1. ZnSnF4 in P-1: r2SCAN+rVV10 density ρ 5.47 g/cc, energy relative to the most stable decomposition products 13 meV per atom, atomization energy per atom 3.97 eV per atom
2. rhombohedral HgHfF6 in R-3: r²SCAN density ρ 6.29 g/cc, energy relative to the most stable decomposition products 44 meV per atom, atomization energy per atom 4.62 eV per atom
3. Sc5Sb4Se in Immm: r²SCAN density ρ 5.37 g/cc, energy relative to the most stable decomposition products 10 meV per atom, atomization energy per atom 4.54 eV per atom, total DOS at the Fermi energy 0.26 per eV per atom
4. triclinic K2MgWO2(AsO4)2 in P1: r²SCAN density ρ 4.07 g/cc, energy relative to the most stable decomposition products -11 meV per atom, atomization energy per atom 4.91 eV per atom